Simulation summary

Calculations on Ca on Zr's site next to Cl on O's site in monoclinic ZrO2 (P21/c) (charge -2, spin 1/2, on the O site with 3 Zr at a mean 2.09 Å, about C1 symmetry, nucleus: Cl with 2 Zr at 2.44 to 2.47 Å, 3 O at 2.62 to 2.78 Å and 1 Ca at 2.66 Å, part of the defect, 2.47 Å from the atom with the most spin) with PBEsol on HSE06 geometries yield a ³⁵Cl nuclear quadrupole coupling constant e²qQ/h of -13.2 MHz and a net unpaired spin inside the atomic Voronoi polyhedron of 0.012 electrons.